Computed values

formula & space group & theory & near-Fermi-level density of states (DOS, window half-width ≈ 0.4 eV) [states/eV per atom] & spin polarization around the Fermi energy [%] & maximum spin magnetic moment on a single atom [Bohr magnetons] \\
\hline
FeCo2Ni & P3m1 & LDA & 1.221 & -30.69 & 2.129 \\